{"compound": "a-SiO₂ surface, F surface density 4.1 nm⁻²", "system": "ligand transfer F* + Al(C2H5)3 → C2H5* + AlF(C2H5)2, which hands C2H5 to a top Si atom (originally bonded to 3 O and 1 F), in-plane supercell area: 1.45 nm2", "method": "r2SCAN+rVV10", "remark": "this method missed its lab check on barriers; a higher saddle may lie on the way; a more strongly bound state lies off this path; one patch of a glass that a learned potential made; the surface is metastable, as it has a lower form", "overall activation energy with desorption included, taken as the largest climb from any state to a later one [eV]": 0.88}
{"compound": "am-In₂O₃", "system": "O atom (bonded to 3 In; 3.19 Å from the defect) at an O vacancy holding two H (charge +2; as one H on metal and a hydroxyl; the missing O was bonded to 4 In; nearest metals In at 2.1 Å, In at 2.1 Å, In at 2.4 Å, In at 2.6 Å and In at 3.5 Å)", "method": "r²SCAN", "remark": "not checked against measurements; a learned potential made the glass; without the cell's charged background, about 0.2 eV higher per unit of positive charge; with the core hole its sign may differ", "initial-state contribution to the O 1s binding energy shift from the average over O atoms in the defect-free film [eV]": 0.33, "initial-state O 1s core-level shift (CLS) from the same atom's binding energy in the pristine structure [eV]": 0.10}
{"compound": "tetragonal (P42/nmc) Hf0.5Zr0.5O2 with La on 3.12% of the cation sites and H on 1.56% of the anion sites", "system": "stress-free, one quasi-random Zr16Hf15LaO63H cell", "method": "r2SCAN+rVV10", "mean Bader net atomic charge on lanthanum [e]": 2.12, "mean Bader net atomic charge on hafnium [e]": 2.74, "mean Bader net atomic charge on zirconium [e]": 2.69, "mean Bader net atomic charge on oxygen [e]": -1.36, "mean Bader net atomic charge on hydrogen [e]": -0.61}
{"compound": "single Zr atom on free-standing monolayer 1H-MoTe₂ with a single Mo vacancy", "method": "RPBE on r2SCAN+rVV10 geometries", "remark": "not checked against measurements; leaving the opening costs more", "energy barrier for passing through the monolayer from its lowest-energy site [eV]": 6.35}
{"compound": "germanium-I", "system": "Au at a substitutional site, at the measured lattice, charge 0, spin 1/2, about Cs symmetry, nucleus: Ge with 4 Ge at 2.43 to 2.46 Å, 4.73 Å from the atom with the most spin, mean of 2 alike", "method": "r2SCAN on HSE06 geometries", "remark": "sensitive to the k-mesh", "integrated spin magnetization in the atom's Voronoi volume [electrons]": 0.018}
{"compound": "amorphous InGaO_x (In/Ga = 1/2)", "system": "O atom (bonded to 2 Ga; 2.26 Å from the defect) at interstitial H (charge -1; as a hydroxyl; nearest metals Ga at 2.4 Å, Ga at 2.5 Å, Ga at 2.8 Å, In at 2.9 Å and In at 3.2 Å)", "method": "r²SCAN", "remark": "such values missed their lab check; a learned potential made the glass; metals trap two of the electrons, and in HSE06 such forms are almost never as stable as charge +1; includes a lasting rearrangement of the glass", "¹⁷O QCC (C_Q) [MHz]": -5.14, "electric-field-gradient (EFG) asymmetry η": 0.66}
{"compound": "H_i close to the Si(111)–SiO₂ boundary", "system": "9.0 Å into Si from interface 2, 2 Si bonds at q = +1, 1 Si bonds at q = -1", "method": "HSE", "remark": "one site in one model; this method missed its lab check; includes rebonding", "ΔQ (+1/-1) [amu^½ Å]": 5.1}
{"compound": "amorphous GaZnO_x (Ga/Zn = 2/1)", "system": "Ga atom (with a share of the trapped electrons; neighbours O at 1.87, 1.90 and 1.96 Å; nearest metal Zn at 2.71 Å; 2.79 Å from the defect) at interstitial H (charge -1; as a hydroxyl; nearest metals Zn at 2.3 Å, Ga at 2.4 Å, Ga at 2.5 Å, Ga at 2.7 Å and Ga at 2.8 Å)", "method": "r²SCAN", "remark": "not checked against measurements; a learned potential made the glass; metals trap two of the electrons; includes a lasting rearrangement of the glass; without the cell's charged background, about 0.2 eV higher per unit of positive charge; with the core hole its sign may differ", "initial-state contribution to the Ga 1s binding energy shift from the average over Ga atoms in the defect-free film [eV]": 0.34, "initial-state Ga 1s core-level shift (CLS) from the same atom's binding energy in the pristine structure [eV]": 0.26}
{"compound": "rhodium aluminide (RhAl)", "space_group": "No. 221", "system": "tin impurity atoms dissolved, element-rich limits at μ_i = μ_i(pure element) or where a vacancy formation energy reaches zero, other compounds neglected", "method": "RPBE on r2SCAN geometries", "remark": "the same calculation in r2SCAN missed its lab check", "Rh-rich equilibrium activation enthalpy of diffusion via V_Al, with its most stable site as the zero of energy [eV]": 1.61, "equilibrium activation energy Q for diffusion via Al vacancies in the Al-rich limit, measured from its lowest-energy site [eV]": 3.20}
{"compound": "C", "space_group": "Fd-3m", "system": "Be on C's site next to Si on C's site, charge -1, spin 1/2, about C3v symmetry, nucleus: C with 3 C at 1.52 Å and 1 Si at 1.75 Å, 1.75 Å from the atom with the most spin, mean of 3 alike", "method": "DD-PBE0 on HSE06 geometries", "isotropic ¹³C hyperfine coupling constant [MHz]": 9.39, "¹³C anisotropic hyperfine parameter b (A∥ = a + 2b) [MHz]": 2.23, "integrated spin magnetization in the atom's Voronoi volume [electrons]": 0.018}
{"compound": "molybdenum (Mo)", "space_group": "No. 229", "system": "random substitution of molybdenum by chromium, 6.0 per 100 host sites, ferromagnetic initial configuration", "method": "r2SCAN on PBEsol geometries", "remark": "some moments ended antiparallel, which may not be the lowest order; this functional tends to overestimate metals' moments", "mean absolute local magnetic moment [Bohr magnetons]": 0.03, "highest absolute value of the atom-resolved magnetic moments m_i [Bohr magnetons]": 0.67}
{"compound": "amorphous GaZnO_x (Ga/Zn = 1/1)", "system": "O atom (of a hydroxyl; neighbours Ga at 1.86 Å (which has 4 O), Zn at 2.16 Å (4 O), Zn at 2.20 Å (4 O); H at 1.046 Å; 1.05 Å from the defect) at interstitial H (charge -1; as a hydroxyl; nearest metals Ga at 2.3 Å, Zn at 2.4 Å, Zn at 2.6 Å, Zn at 2.7 Å and Zn at 2.9 Å)", "method": "LAK on r2SCAN geometries", "remark": "such values missed their lab check; a learned potential made the glass; metals trap two of the electrons; the sign means little, as η is near 1", "¹⁷O QCC (C_Q) [MHz]": 3.69, "electric-field-gradient (EFG) asymmetry η": 0.94}